## CaTi2Ir2 (I4/mmm)
HISS results
V/N: 19.2 Å3/atom

## Li2MgTiSe4 (I-4)
r²SCAN results
lowest optical phonon frequency at Γ (imaginary shown as negative): 67.27 cm-1

## Hg6SSe2Te3 (Pm)
AM05 results
remark: doubtful: it includes the strain energy of another functional's geometry
formation energy per atom: -0.18 eV atom⁻¹

## Zr3Au3Cu2 (P-62m)
r²SCAN results
remark: without LO-TO splitting
highest Γ-point phonon frequency: 218 cm-1

## Cu5Ag (F-43m)
MS-B86bl results
N(E) within ~0.2 eV of E_F: 0.327 states/eV per atom

## MgSnPSb (I212121)
r²SCAN results
speed of sound (shear waves, polycrystal): 2.361 km/s
Θ_D (elastic): 254.2 K

## CsRb4AgO2Te (P4/mmm)
r²SCAN results
V/N: 35.3 Å3/atom

## InGaBSb3 (Cm)
r²SCAN results
ρ_calc: 5.816 g cm⁻³
mean NN distance: 2.450 Å
unit-cell parameter a: 14.02 Å
b: 4.174 Å
c-axis lattice parameter: 6.068 Å
interaxial angle β in the conventional cell: 115.6 degrees

## WSTe (P-3m1)
B1WC results
calculated energy band gap: 0.95 eV

## Co2MnNiB2 (Fmm2)
GGA-PBEsol results
N(E) within ~0.2 eV of E_F: 0.998 states/eV per atom
spin polarisation near the Fermi level: -40.28 %
G_H: 109.7 GPa
modulus of elasticity (Hill average): 287.0 GPa
maximum atom-resolved spin moment: 2.305 μ_B
ν_H: 0.308

## Rb2LiBi (Cmcm)
HLE16 results
calculated lowest direct bandgap: 1.308 eV

## HfTi2Al4 (I4/mmm)
PET-OMAD-S (machine-learned potential) results
G_H: 64.43 GPa
modulus of elasticity (Hill average): 160.0 GPa
elastic stiffness coefficient c11: 186.5 GPa
elastic stiffness coefficient c12: 87.42 GPa
elastic stiffness coefficient c13: 63.52 GPa
elastic stiffness coefficient c33: 142.8 GPa

## WAlO4 (Cmmm), uniaxially strained by -4.5% along [001]
r²SCAN results
remark: without LO-TO splitting
highest Γ-point phonon frequency: 903 cm-1

## Ba4PN (P2/m)
LDA results
remark: doubtful: it includes the strain energy of another functional's geometry
formation energy per atom: -0.72 eV atom⁻¹

## BeCd4Se3Te2 (Imm2), under 1 GPa
r²SCAN results
V/N: 28.1 Å3/atom

## TiB3N4 (Pm)
LDA results
N(E) within ~0.2 eV of E_F: 0.202 states/eV per atom